DFT results

HSE06+SOC predicts that CB electrons in HgCdSeS [No. 160] has a Seebeck coefficient S at T = 600 K and doping concentration 1e+18 cm⁻³ of -262 uV/K and a Seebeck coefficient S at T = 600 K and doping concentration 1e+19 cm⁻³ of -106 uV/K. r²SCAN gives KCr$_{3}$S$_{5}$ [No. 12] an E$_{hull}$ of 0.0 meV per atom, a cohesive energy of the solid of 4.08 eV/atom and a ρ of 3.42 g cm⁻³. r²SCAN gives costibite cobalt antimony sulfide a formation enthalpy of -0.4 eV/atom. r²SCAN predicts that alpha-niobium dioxide (temperature: 600 K) has a lattice heat conductivity of 3.5 W/(m·K), an isotopically pure κ$_{ph}$ of 3.5 W/(m·K), a lattice thermal conductivity of a polycrystal with 100 nm grains of 3.1 W/(m·K), a thermal diffusivity due to phonons of 1.1 mm²/s, a volumetric heat capacity at constant volume of 3.27 MJ/(m³ K) and a heat-capacity-weighted anharmonic linewidth (% of frequency) of 5.3. r²SCAN+SOC predicts that β-hafnium nitride iodide (remark: The undoped crystal's own electrons and holes change the coefficient by 10 μV/K or more up to 10¹⁸ per cm³ at 900 K, and the second set's often at heavier doping and lower temperature too. Those values hang on the gap, and on giving electrons and holes the same relaxation time. r2SCAN usually makes a gap too narrow. HSE06 gives these bands a gap of 1.32 eV) has a S$_{a}$ (undoped, 600 K) of 129 uV/K, a S$_{a}$ (undoped, 900 K) of 67 uV/K, an intrinsic Seebeck coefficient along the c axis at 600 K of 525 uV/K and an intrinsic Seebeck coefficient along the c axis at 900 K of 343 uV/K. r²SCAN predicts that Cs2Zr(IO3)6 [R-3] (at 300 K) has a κ$_{ph}$ ∥ a of 0.99 W/(m·K), a lattice contribution to the b-axis thermal conductivity of 0.99 W/(m·K) and a κ$_{L}$ along c of 1.1 W/(m·K). r²SCAN+rVV10 predicts that iron indium sulfide [No. 121] (temperature: 600 K) has a size of cubic forces relative to harmonic forces in per cent for classical thermal motion of 27, a Γ$_{4ph}$ as a percentage of Γ$_{total}$ for heat-carrying phonons of 20 and a percentage contribution of tunneling to thermal conductivity of 4. r²SCAN predicts that CuAlSnS$_{4}$ [No. 74] has a NN Cu–S separation of 2.30 Å, a NN Al–S separation of 2.44 Å and a NN Sn–S separation of 2.54 Å. HSE06+SOC predicts that electrons in Ag2CdI4 [I-42m] has a max. power factor/τ (T = 300 K) of 2.1 ×10¹⁰ W/(m K² s), a max. power factor/τ (T = 600 K) of 5.6 ×10¹⁰ W/(m K² s) and a max. power factor/τ (T = 900 K) of 9.8 ×10¹⁰ W/(m K² s). r²SCAN+SOC gives montroydite (mercuric oxide) [No. 62] an intrinsic a-axis conductivity normalised by the relaxation time τ at 900 K of 0.0028 ×10¹⁸ per Ω m s, an intrinsic electrical conductivity in the b direction divided by the relaxation time at 900 K of 0.0019 ×10¹⁸ per Ω m s and an undoped conductivity σ along lattice vector c divided by scattering time τ at 900 K of 0.00097 ×10¹⁸ per Ω m s. r²SCAN gives hexagonal bismuth phosphate [No. 152] (remark: signs depend on the cell's orientation) a second-order NLO tensor element d$_{11}$ of 0.95 pm/V. r²SCAN+U and HSE06 gives Ca2CoWO6 [R3] (remark: signs depend on the cell's orientation) a piezo coefficient d11 of -0.1 pC/N, a piezo coefficient d14 of -0.5 pC/N, a piezo coefficient d15 of 7.2 pC/N, a piezo coefficient d22 of 0.6 pC/N, a piezo coefficient d31 of -7.7 pC/N and a piezo coefficient d33 of 40.0 pC/N.